According to GGA-PBEsol, a (0001)-oriented slab of FeCo4 (≈8-Å-thick layer, film plane {111} in the underlying cubic frame, outermost Co exchanged for Mn) has a net magnetic moment μ of 2.27 μ_B/atom.

According to GGA-PBEsol, a (001) slab of Ba2CoN2 [I4/mmm] (19.0 Å thin film) has a net magnetic moment μ of 0.20 μ_B/atom.

At the GGA-PBEsol level, SmPt2Ge2 [P4/nmm] shows a net magnetic moment μ of 1.15 μ_B/atom.

According to DFT-LDA, awaruite (Ni3Fe) has a net magnetic moment μ of 1.15 μ_B/atom. As measured, Ni3Fe (Pm-3m) has a saturation moment per atom of 1.2 μB (Cu3Au type, ordered, approximate).

At the DFT-LDA level, V2NbMoTe8 [Pmm2] shows a net magnetic moment μ of 0.15 μ_B/atom.

According to GGA-PBEsol, a (010)-oriented slab of MgOsO4 (~13 Å slab cut parallel to {110} of the tetragonal parent structure, with Se occupying the outermost O sites) has a net magnetic moment μ of 0.12 μ_B/atom.

According to r2SCAN-L, Co2Al [Cmmm] has a net magnetic moment μ of 0.77 μ_B/atom.

At the GGA-PBEsol level, a (100) slab of TbPd2Ge2 [I4/mmm] (8.4 Å thin film) shows a net magnetic moment μ of 1.18 μ_B/atom.

At the r2SCAN+rVV10 level, a (10-10) slab of La2CrAl3 [P63/mmc] (14.8 Å thin film) shows a net magnetic moment μ of 0.54 μ_B/atom.

At the GGA-PBEsol level, a (110) slab of Co2NiGa3 [P4/mmm] (7.9 Å thin film) shows a net magnetic moment μ of 0.13 μ_B/atom.

According to GGA-PBEsol, the (10-10) surface of FeCo3Pd2 [P-3m1] (9.1 Å film) has a net magnetic moment μ of 1.45 μ_B/atom.

At the GGA-PBEsol level, a (10-10)-oriented slab of Ti6SnSb2 (approximately 12 Å thick, indexed in the ordered unit cell, with Hf on the outermost Ti sites) (remark: doubtful: the cells may be in different spin or electronic states, so their differences needn't come from the stated change) shows a net magnetic moment μ of 0.17 μ_B/atom.